Formula  Space group  Case  Method  Remark  Result
SnHgAg2S2Se2  Fmm2  +1.2% equibiaxial strain in (001)  rVV10  -  E(ε) − E(0) 0.793 meV per atom; mean in-plane stress σ∥ (positive = tensile) 0.393 GPa
AlSc3N4  R-3m  +1% equibiaxial strain in (0001)  GGA-PBEsol  -  E(ε) − E(0) 3.154 meV per atom; mean in-plane stress σ∥ (positive = tensile) 5.061 GPa
CuNiRhZr  Pmmm  +4.5% [001] uniaxial strain, lateral dimensions fixed  PET-OMAD-S (machine-learned potential)  -  E(ε) − E(0) 21.51 meV per atom; uniaxial stress (tension positive) 10.37 GPa
TiAg2BaF8  P2/m  -0.75% equibiaxial strain in (100)  r2SCAN meta-GGA  -  E(ε) − E(0) 0.507 meV per atom; mean in-plane stress σ∥ (positive = tensile) -0.688 GPa
InP  -  +3.6% [001]/[110] shear strain  vdW-DF-cx  -  E(ε) − E(0) 4.280 meV per atom; shear stress τ 1.465 GPa
antifluorite Mg2Si  -  -1.5% equibiaxial strain in (110)  PET-OMAD-S (machine-learned potential)  -  E(ε) − E(0) 3.601 meV per atom; mean in-plane stress σ∥ (positive = tensile) -1.884 GPa
Cd3Hg2S5  R3m  -3% uniaxial strain along [0001], other dimensions held  SevenNet-l3i5+D3(BJ) (machine-learned potential)  -  E(ε) − E(0) 5.935 meV per atom; uniaxial stress (tension positive) -2.472 GPa
Au2In2Sb  P-3m1  -3% uniaxial strain along [11-20]  PET-OMAD-S (machine-learned potential)  -  E(ε) − E(0) 0.971 meV per atom; uniaxial stress (tension positive) -0.373 GPa
LiH  R3m  -1.5% equibiaxial strain in (0001)  BEEF-vdW  -  E(ε) − E(0) 1.581 meV per atom; mean in-plane stress σ∥ (positive = tensile) -1.773 GPa
InPS3Se  P1  uniaxially strained by -1.5% along [001]  N12  -  E(ε) − E(0) 0.805 meV per atom; uniaxial stress (tension positive) -0.537 GPa
ZnS  R3m  +4.5% biaxial strain in the (0001) plane, other dimensions held  r²SCAN+D3(BJ)-ATM  -  E(ε) − E(0) 42.83 meV per atom; mean in-plane stress σ∥ (positive = tensile) 7.126 GPa
BaO2  Cmcm  uniaxially strained by -1.2% along [010]  GGA-PBEsol  -  E(ε) − E(0) 0.040 meV per atom; uniaxial stress (tension positive) -0.050 GPa
SnSrK2Te4  I-42m  uniaxially strained by -1.5% along [100]  DFT-LDA  -  E(ε) − E(0) 0.861 meV per atom; uniaxial stress (tension positive) -0.539 GPa
Nb2BaO6  C2/m  uniaxially strained by -0.8% along [001]  GGA-PBEsol  -  E(ε) − E(0) 0.396 meV per atom; uniaxial stress (tension positive) -1.034 GPa
Zn2SiO4  I-42m  uniaxially strained by -0.5% along [001]  MACE-MPA-0 (machine-learned potential)  -  E(ε) − E(0) 0.053 meV per atom; uniaxial stress (tension positive) -0.264 GPa
CdBaOPo  P6_3mc  +2.25% equibiaxial strain in (10-10)  GGA-PBEsol  -  E(ε) − E(0) 4.943 meV per atom; mean in-plane stress σ∥ (positive = tensile) 1.197 GPa
CsPSSe2  Immm  uniaxially strained by +1.6% along [100]  r²SCAN+SOC  -  E(ε) − E(0) 0.644 meV per atom; uniaxial stress (tension positive) 0.364 GPa
Mo4CaBaO8  Amm2  uniaxially strained by +1.2% along [001]  PET-OMat-S (machine-learned potential)  doubtful: it relaxed to a cell whose proportions differ from the given one's by over 8%  E(ε) − E(0) 0.910 meV per atom; uniaxial stress (tension positive) 1.822 GPa
L12 TiPd3  Pm-3m  +2% biaxial strain in the (001) plane  MEAM (force field)  -  E(ε) − E(0) 3.964 meV per atom; mean in-plane stress σ∥ (positive = tensile) 1.956 GPa
HgAcO6I  P312  +3% equibiaxial strain in (10-10)  r²SCAN+rVV10  -  E(ε) − E(0) 9.574 meV per atom; mean in-plane stress σ∥ (positive = tensile) 3.253 GPa
Y2CS  R3m  -0.75% equibiaxial strain in (11-20)  PET-OMAD-S (machine-learned potential)  -  E(ε) − E(0) 1.472 meV per atom; mean in-plane stress σ∥ (positive = tensile) -1.713 GPa
B3As2Sb  I-4m2  +2% equibiaxial strain in (001)  WC  -  E(ε) − E(0) 9.375 meV per atom; mean in-plane stress σ∥ (positive = tensile) 5.007 GPa
In2ScYN4  C2/m  -1.2% equibiaxial strain in (001)  r2SCAN meta-GGA  -  E(ε) − E(0) 3.934 meV per atom; mean in-plane stress σ∥ (positive = tensile) -4.252 GPa
MgZnSi2Sb3P  P1  -1.6% uniaxial strain along [001]  GGA-PBEsol  -  E(ε) − E(0) 1.592 meV per atom; uniaxial stress (tension positive) -1.222 GPa
Al4InSbAs4  R3m  -1% equibiaxial strain in (11-20)  PET-OMAD-S (machine-learned potential)  -  E(ε) − E(0) 1.949 meV per atom; mean in-plane stress σ∥ (positive = tensile) -1.227 GPa
Cd2MgS3  P-3m1  +3% equibiaxial strain in (0001)  r2SCAN meta-GGA  -  E(ε) − E(0) 15.55 meV per atom; mean in-plane stress σ∥ (positive = tensile) 4.119 GPa
ZrS3  P21/m  -3.6% biaxial strain in the (001) plane, other dimensions held  GFN1-xTB (tight binding)  doubtful: it relaxed to a cell whose proportions differ from the given one's by over 8%  E(ε) − E(0) 25.62 meV per atom; mean in-plane stress σ∥ (positive = tensile) -6.675 GPa
Pd2Ta  Immm  +1.2% equibiaxial strain in (001)  PET-OMat-S (machine-learned potential)  -  E(ε) − E(0) 4.687 meV per atom; mean in-plane stress σ∥ (positive = tensile) 3.822 GPa
SnCdPbS3  P3m1  -0.75% equibiaxial strain in (0001)  DFT-LDA  -  E(ε) − E(0) 0.826 meV per atom; mean in-plane stress σ∥ (positive = tensile) -0.750 GPa
SnGe2Si5  P-42m  uniaxially strained by +1% along [001]  SG4  -  E(ε) − E(0) 0.587 meV per atom; uniaxial stress (tension positive) 0.885 GPa
RbCs3Br4  Cmmm  uniaxially strained by +3% along [001]  GGA-PBEsol  -  E(ε) − E(0) 1.347 meV per atom; uniaxial stress (tension positive) 0.327 GPa
Cu2CdSiSTe2Se  Cm  +2.4% shear strain between [100] and [010]  GGA-PBEsol  -  E(ε) − E(0) 0.637 meV per atom; shear stress τ 0.360 GPa